When the (10-14) surface of HfTiN2 (R-3m) is calculated with r²SCAN, the non-dissociative N2 adsorption energy with the r2SCAN functional is -0.53 eV.
We ran r²SCAN on the (110) facet of tetragonal iron monoaluminide (P4/mmm) and found that its non-dissociative N2 adsorption energy with the r2SCAN functional is -0.25 eV.
We ran r²SCAN on the (103) surface of ScCu2Si2 (I4/mmm) and found that its non-dissociative N2 adsorption energy with the r2SCAN functional is -0.37 eV.
We ran r²SCAN on the (11-20) facet of trigonal W2Al (P-3m1) and found that its non-dissociative N2 adsorption energy with the r2SCAN functional is -1.39 eV.
We ran r²SCAN on the (011) facet of orthorhombic Sc2Ge3 (Immm) and found that its non-dissociative N2 adsorption energy with the r2SCAN functional is -0.40 eV.
When the (20-21) facet of hexagonal ScCo6As4 (P-6m2) is calculated with r²SCAN, the non-dissociative N2 adsorption energy with the r2SCAN functional is -0.88 eV.
When the (100) surface of Sr2Cd2Bi3 (C2/m) is calculated with r²SCAN, the non-dissociative N2 adsorption energy with the r2SCAN functional is -0.32 eV.
We ran r²SCAN on the (10-11) facet of rhombohedral Mn3CoSi4 (R3) and found that its non-dissociative N2 adsorption energy with the r2SCAN functional is -0.41 eV.